DFT results

r2SCAN gives cubic Ir (space group Fm-3m) (under a constant hydrostatic pressure of 4 GPa, in shear on (111) along [11-2], other stresses relaxed, stress and strain counted from the hydrostatic state) (remark: past the first instability in r2SCAN) a volume strain εV under 12.2% applied shear strain of 0.8 %, a volume strain εV under 14% applied shear strain of 1.0 %, a volume strain εV under 15.1% applied shear strain of 1.1 % and a volume strain εV under 17.5% applied shear strain of 1.5 %.
LAK on r2SCAN geometries predicts that an O atom (bonded to 2 In and 1 Ga; to 1 In and 2 Ga without the defect; 1.82 Å from the defect) at interstitial H (charge -1; as a hydroxyl; nearest metals Zn at 2.6 Å, In at 2.7 Å, In at 2.8 Å, In at 3.0 Å and Ga at 3.2 Å) in amorphous In-Ga-Zn oxide (In:Ga:Zn = 2:2:1) (remark: such values missed their lab check; a learned potential made the glass; metals trap two of the electrons, and in HSE06 such forms are almost never as stable as charge +1; includes a lasting rearrangement of the glass) has a ¹⁷O QCC (C_Q) of -1.80 MHz.
r2SCAN ΔSCF on r2SCAN+rVV10 geometries gives a C atom (bonded to H, 2 C and Co, and to 2 Mo of the surface) of intact adsorbed CoCp2 on adsorbate-free Mo(110) (coverage 0.89 per nm²) (remark: its lab check passed, but had no case like this; partly dissociated, with a bond stretched by over 18%) a BE(C 1s) relative to the Fermi edge with single-line experimental calibration of 284.85 eV.
r2SCAN gives an O atom (bonded to 3 In and 1 Zn; 2.37 Å from the defect) at interstitial H (charge +1; as a hydroxyl; nearest metals In at 2.6 Å, In at 2.6 Å, In at 2.7 Å, In at 3.1 Å and In at 3.3 Å) in amorphous In-Ga-Zn oxide (In:Ga:Zn = 3:1:2) (remark: such values missed their lab check; a learned potential made the glass) a ¹⁷O QCC (C_Q) of -2.52 MHz and a ηQ of 0.31.
PBEsol gives Mg-substituted rutile TiO2 (8-f.u. supercell, 1 Mg_Ti, 1 oxygen vacancy) (lowest arrangement found, (110) film at +2% biaxial strain, space group P1, the ideal rutile cell's axes a ≤ b) (remark: the same calculation in r2SCAN+rVV10 missed its lab check; for one orientation of the dopants; the cell is polar, so this may be a frozen ferroelectric's response; r2SCAN+rVV10 missed a lab check of how strain shifts anatase's soft mode; undoped rutile TiO2 comes out much too soft) an a-axis soft-mode frequency of 112 cm⁻¹, a frequency of the b-polarised soft phonon of 177 cm⁻¹, an ω_soft (E ∥ c) of 57 cm⁻¹, a relative weight of the soft mode in the phonon part of the permittivity (E ∥ a) of 0.13, a Δε_soft/ε_ion along b of 0.14 and a soft-mode share of the c-axis lattice permittivity of 0.84.
PBE0-D3(BJ) gives the gas-phase reaction Ti(OMe)4(NHMe2) → Ti(OMe)4 + HNMe2 a d(Ti-N) to the leaving ligand in the reactant of 2.330 angstrom, a summed Wiberg-Mayer bond order to the departing ligand of 0.24, a relaxed force constant (1/compliance constant) of the scissile bond of 70 N/m, a Σq_Bader over the atoms of the leaving ligand, reactant state of 0.08 e and an electronic dissociation energy to frozen fragments of 102 kJ/mol.
HSE06-D3(BJ)//r2SCAN+rVV10 gives the reaction Hf* + 4 Cl* + 3 HNMe2(g) → Hf vacancy + HfCl(NMe2)3(g) + 3 HCl(g) at a top Hf atom (originally bonded to 4 O and 3 Cl) on chlorinated (-111) facet of m-HfO2 carrying 9.2 Cl per square nanometre (1.31 nm² cell) (remark: r2SCAN+rVV10 missed its lab check on which materials etch; includes the strain of a crowded layer; may include a rearrangement of the surface) an overall reaction energy per removed atom of 4.56 eV.
r2SCAN gives the O atom (of those within 4 Å) whose 1s level changes most at interstitial H (charge -1) in amorphous In-Ga-Zn oxide (In:Ga:Zn = 2:1:3) (remark: such values missed their lab check; a learned potential made the glass; some sites aren't minima in HSE06; some sites include a lasting rearrangement of the glass; most sites probably have a lower form) a ¹⁷O C_Q magnitude (mean of 8 sites) of 3.58 MHz, a smallest absolute ¹⁷O quadrupole coupling constant C_Q among 8 sites of 1.83 MHz, an upper end of the range of ¹⁷O C_Q magnitudes across 8 sites of 5.33 MHz and a 1σ scatter of absolute ¹⁷O C_Q values over 8 sites of 1.23 MHz.